First-principles data

revTPSS run on (100) intermetallic RbMgBi surface (P4/nmm), thickness t = 9.9 Å (remark: doubtful: it includes the strain energy of another functional's geometry) finished: γ_surf = 0.37 J/m2
PET-MAD-S 1.6 (machine-learned potential) run on Pd2SnP (Pnma), (001) surface, 13.6 Å film finished: γ_surf = 1.26 J/m2
GAM run on (001) intermetallic Sc5Rh6Ga surface (Immm), thickness t = 13.3 Å (remark: doubtful: it includes the strain energy of another functional's geometry) finished: γ_surf = 1.83 J/m2
PBEsol run on V5Cr4 (I4/mmm), (110) surface, 18.4 Å film finished: γ_surf = 3.06 J/m2